Formula & Space group & Functional & Remark & Formation energy from the elements [eV/atom] \\
\hline
V$_3$C$_2$N & Immm, #71 & PBEsol & - & -0.8 \\
Ti$_2$CN & Pmmn, #59 & MS0 & doubtful: it includes the strain energy of another functional's geometry & -1.4 \\
Ca$_2$SiGeO$_6$ & Pmc2$_1$, #26 & LDA & doubtful: it includes the strain energy of another functional's geometry & -3.0 \\
Co$_6$N (cobalt nitride) & P-31m, #162 & r²SCAN & - & 0.1 \\
Nb2V2GeSi & P4mm & HSE06 & - & -0.7 \\
lithium aluminum disulfide & R-3m, #166 & LDA & doubtful: it includes the strain energy of another functional's geometry & -1.4 \\
Mg2CdZnS4 & P-4m2 & PBEsol & - & -1.1 \\
AuAgSn & F-43m & PET-OMAD-S (machine-learned potential) & - & -0.1 \\
GaSi$_5$ (gallium silicide) & P-6m2, #187 & HSE06 & doubtful: it includes the strain energy of another functional's geometry & 0.6 \\
Hf-Nb-Ga compound Hf$_2$Nb$_2$Ga & I4/mmm, #139 & OFR2 & - & -0.2 \\
SrCaSn2O6 & Amm2 & MACE-MPA-0 (machine-learned potential) & - & -2.3 \\
BaCaCdP$_2$ (barium calcium cadmium phosphide) & Cmc2$_1$, #36 & PET-MAD-S 1.6 (machine-learned potential) & - & -1.1 \\
Al$_4$SbP$_3$ & Amm2, #38 & PBEsol & - & -0.4 \\
BaPb$_2$I$_6$ (barium lead iodide) & R-3m, #166 & rVV10 & - & -1.3 \\
Ti$_2$ZnSi (titanium zinc silicide) & P4/mmm, #123 & PBEsol & - & -0.4 \\
HgGa$_4$As$_4$Te & R3m, #160 & HSE06 & - & -0.4 \\